Task: estimate the r²SCAN+SOC result for CoPt₃Ni₂Si₃ (Imm2) (+1.5% [001] uniaxial strain, lateral dimensions fixed).
Answer: density of electronic states g(E) within roughly 0.2 eV on either side of the Fermi level 0.651 states/eV per atom